KLaGeF6 (space group P3)
functional: hybrid DFT (HSE06)
θD from the mean sound velocity: 294.6 K

LuCoIrGe2 (space group I-4m2)
functional: r2SCAN+SOC
D(E) averaged from about 0.2 eV below to about 0.2 eV above EF: 0.357 states/eV per atom

Sc2CuPd (space group Fm-3m), fixed Sc2PtPd cell
functional: DFT (r2SCAN)
remark: without LO-TO splitting
maximum zone-center phonon frequency (no LO-TO splitting): 237 cm⁻¹

Lu2S2BrI (space group Pmm2)
functional: r2SCAN+rVV10
electron effective mass m*: 0.58 m_0

ordered LiCd0.5Zn0.5As (space group R3m)
functional: DFT-PBEsol
second-order elastic constant C33: 114.6 GPa
second-order elastic constant C44: 34.57 GPa
Poisson's ratio (Hill): 0.229
longitudinal sound speed in the polycrystalline material: 4.543 km s⁻¹
speed of sound (shear waves, polycrystal): 2.693 km s⁻¹
θD from the mean sound velocity: 335.1 K

CsPbCO3F (space group P-6m2)
functional: HSE06+BSE
Eb (lowest direct exciton): 0.723 eV
index of refraction n at a wavelength of 589 nm accounting for electron-hole attraction: 2.031

TiCoCuIn (space group F-43m)
functional: OFR2
volume per atom: 14 Å³ per atom

magnesium carbodiimide (MgCN2) (space group I-42d)
functional: DFT-PBEsol
lowest q = 0 optical phonon frequency ν_opt (minus sign if imaginary): 78.31 cm⁻¹